Calculations on rhombohedral K₄BaF₆ (R3̄c) with r2SCAN yield a cell volume per atom of 20.8 Å^3/atom.

With r²SCAN+U, we obtain for rhombohedral Ba₄NpPu₃O₁₂ (R3̄) a cell volume per atom of 17.1 Å^3/atom.

With r²SCAN+U, we obtain for monoclinic AgMnF₅ (C2/c) a cell volume per atom of 13.9 Å^3/atom.

With r2SCAN, we obtain for tetragonal LaIn₂Ge (P4mm) a cell volume per atom of 26.2 Å^3/atom.